Q: What does DFT-LDA give for the (110) facet of BrF₂HgRb (P2₁/m) (thickness t = 15.6 Å)?
A: The CBM depth below vacuum is 4.14 eV.

Q: What does DFT-LDA give for Be₂Cd₂SSe₄Zn (Cm) (remark: doubtful: it includes the strain energy of another functional's geometry)?
A: The mixing enthalpy with respect to Imm2 Be₂Cd₃SSe₄ and Imm2 Be₂Zn₃SSe₄ is 5.317 meV per atom.